Simulation summary

optB88-vdW//r2SCAN+rVV10 predicts that the reaction HfCp(OMe)3 → C8H13HfO3* + H* (by C-H scission; HfCp(OMe)3 = (cyclopentadienyl)trimethoxohafnium) at a full inhibitor layer of aniline (bound by aniline → C6H6N* + ½ H2; 1.9 per nm²), less one molecule per cell, on Ru (0001), bare (in-plane cell area 1.57 nm²) (remark: not checked against measurements) has an ETS − E(separated reactants) of -1.01 eV, an Ea from the adsorbed state of 0.53 eV, a shift of the transition-state energy by the inhibitor, inhibited less uninhibited surface, each at its best site of 0.80 eV and a reaction energy with the products still adsorbed, referenced to the separated reactants of -2.07 eV.
harmonic transition-state theory on RPBE//rev-vdW-DF2 predicts that *CH4 → *CH3 + *H on CH*-precovered Ir(111), 7.8 CH* nm⁻² (slab cell with a surface area of 1.03 nm²) has a log10 of the forward rate constant in s⁻¹ at 200 °C of -6.0, a log10 of the forward rate constant in s⁻¹ at 300 °C of -3.3, a log10 of the forward rate constant in s⁻¹ at 400 °C of -1.3, a log10 of the backward rate constant in site⁻¹ s⁻¹ at 300 °C and unit coverages of 7.1 and a log10 of the reactive sticking coefficient at 300 °C, neglecting site blocking by the layer of -16.5.
CCSD(T)//ωB97X-D3(BJ) gives the gas-phase dissociative ionization e⁻ + Sn(OH)4 → Sn(OH)3⁺ + OH + 2 e⁻ (remark: not checked against measurements) a thermochemical threshold at 0 K of 11.91 eV.
r2SCAN on r2SCAN+rVV10 geometries gives a surface Ta atom (bonded to 5 N, and to C of the adsorbate; 0.6 Å below the adsorbate-free surface's top heavy atom; one of 3 alike) beside intact adsorbed aniline on distorted cubic TaN(100) without adsorbates (adsorption density 0.65 nm⁻²) (remark: the thin slab distorts; the surface is metastable, as it has a lower form) an atoms-in-molecules (AIM) charge on Ta in the ground state of 1.94 e, a Bader charge of Ta with the core hole (hole charge included) of 1.42 e and a range (max − min) of Ta 4f7/2 shifts over like atoms in the initial-state approximation of 0.11 eV.
RPBE//rev-vdW-DF2 gives Al(Me-amd)I2* → Al(Me-amd)I* + I* on the Al/Sc-terminated Al3Sc(111) surface (Me-amd: N,N'-dimethylacetamidinate) a transition-state energy relative to the gas-phase reactant of -0.24 eV.
HSE06 ΔSCF on r2SCAN+rVV10 geometries gives a surface Al atom (bonded to 3 O, and to C of the adsorbate; 0.6 Å above the adsorbate-free surface's top heavy atom) beside reacted AlHMe2 (split into CH3Al (on O), H (on Al) and CH3 (on Al)) on bare α-Al2O3(0001) (coverage 0.73 per nm²) (remark: its lab check passed, but had no case like this; its calibration, in a metal, may not carry over; other products may be lower) an Al 2p3/2 core-level binding energy (CLBE, from the surface's pre-adsorption vacuum level, aligned to one measured peak) of 77.48 eV.
rev-vdW-DF2 gives the reaction MoCl5* + Si* → MoCl4* + SiCl* on Si-terminated hexagonal MoSi2(10-11) (remark: this method puts whole depositions too far uphill; the surface itself rearranges) a ΔrE for separately adsorbed species of -0.40 eV.
HSE predicts that the polar Pca2₁ phase of ZrO2 with 6.25 cat.% Sc and compensating vacancies on 1.56% of O sites (zero external stress, random alloy modelled by one Zr30Sc2O63 SQS) (remark: not checked against measurements) has an average ion-clamped dielectric constant ε∞ of 4.63.
r2SCAN ΔSCF predicts that a substitutional nitrogen impurity at the oxygen site paired with the oxygen vacancy (N_O–V_O) in cubic Sc2O3 (charge +1, atom: O with 4 Sc at 1.97 to 2.21 Å, 4.3 Å from the defect) (remark: such values missed their lab check) has a ΔEB(O 1s) relative to the perfect crystal of 0.57 eV, an initial-state component of the oxygen 1s XPS chemical shift, referenced to the defect-free host of 0.54 eV and a core-hole screening component of the oxygen 1s XPS chemical shift vs. the defect-free crystal of 0.03 eV.
HSE gives bromine in an interstitial position (Br_i) in cubic diamond (C) (at the lowest point of the migration energy curve) (remark: depends on the cell's size; the same calculation in r2SCAN missed its lab check) a lowest eigenvalue of the elastic dipole tensor in charge state -1, with the Fermi level at the VBM (positive for lattice expansion) of 57.4 eV, an elastic dipole P_mid (intermediate eigenvalue, positive for outward expansion of the crystal), charge -1, EF = VBM of 57.7 eV and a largest eigenvalue of the defect force-dipole tensor at charge -1, with the Fermi level at the valence band edge (positive when the defect expands the lattice) of 103.9 eV.
scalar-relativistic ωB97M-V gives an isolated system of one neutral oxygen atom and one neutral molybdenum atom (lowest-energy state found, separate α and β spatial orbitals) (remark: unlike r2SCAN's) a Nα − Nβ at R = 0.15 Å of 0.00, a Nα − Nβ at R = 0.8 Å of 0.00 and a Nα − Nβ at R = 1.5 Å of 2.
HSE06 on r2SCAN geometries gives an O atom (bonded to 2 In and 2 Ga at 1.91 to 2.37 Å) in a-In-Ga-O (cation ratio In:Ga = 3:1) (pristine structure from quench run 3) (remark: such values missed their lab check; a learned potential made the glass) a ¹⁷O quadrupole coupling C_Q (eQV_zz/h) of 3.38 MHz.
rev-vdW-DF2//r2SCAN+rVV10 predicts that the reaction Zn* + F* + Al(CH3)3(g) → Zn(CH3)* + AlF(CH3)2(g) at the added Zn atom (originally bonded to 5 F) on ZnF2(110) with one added ZnF2 unit (1.65 nm² cell) (remark: not checked against measurements) has a reaction energy of the ligand's uptake of -1.14 eV.
DD-r2SCAN gives a substitutional manganese impurity at the lanthanum site (Mn_La) in hexagonal La2O3 (net magnetization 1 μB (q = +3), 2 μB (q = +2)) (remark: the spin is unsure; may be a broken-symmetry spin state; the host itself traps this carrier about as well) a (3+/2+) thermodynamic transition level above the valence band edge of 1.03 eV and a (3+/2+) thermodynamic transition level below the conduction band edge of 5.01 eV.
PBE0-D3(BJ) gives the gas-phase reaction HfCl3(NHEt) → HfHCl3 + HN=CHMe a modulus of the imaginary harmonic frequency of the transition structure of 170 cm⁻¹, a breaking C-H bond length in the transition state of 1.959 Å, a breaking Hf-N bond length in the transition state of 2.252 Å and a dTS(Hf-H), forming bond of 1.871 Å.
DLPNO-CCSD(T)/CBS//B3LYP-D4 plus ωB97M-V/SMD solvation predicts that the aqueous-phase reaction between Si(CH3)2(OSiH3)2 and H2O forming Si(OH)(CH3)2(OSiH3) and SiH3(OH) (purely implicit solvation in pure water, undissociated molecules at 1 M) (remark: checked against only a few measurements) has a Gibbs free energy of reaction at 25 °C of 9.5 kJ/mol.